Computed values

formula	case	theory	remark	gallium partial atomic charge (IAO scheme, ground state) [e]
GaN with SiO2 films on its polar faces	Ga atom (bonded to 3 N at 1.87 to 1.88 Å; 2.4 Å from the defect's centre; 5.7 Å into the GaN from the interface at the Ga face (0001) of GaN) (the lower in binding energy of 2 such) at an N vacancy (charge +3; 5.9 Å into the GaN from the interface at the N face (000-1) of GaN) in a stack	HSE06	one small model of the interface	0.90
Al2O3 on Al0.25Ga0.75N(0001)	Ga atom (bonded to 3 N at 1.98 to 2.11 Å and 1 Ga at 2.68 Å; 1.8 Å from the defect's centre; 5.9 Å into the Al0.25Ga0.75N from the interface at the Ga face (0001) of Al0.25Ga0.75N) at an N vacancy (charge -1; 6.1 Å into the Al0.25Ga0.75N from the interface at the N face (000-1) of Al0.25Ga0.75N) in a stack	HSE06	one small model of the interface; the glass has partly ordered	0.53